Computed values

At the BEEF-vdW level, a neutral C vacancy (next to 4 Ti and 2 W) in WTiC2 [Pmm2] (32-atom cell, from the pure elements) (remark: doubtful: it includes the strain energy of another functional's geometry) shows a formation energy E_f of 0.4 eV.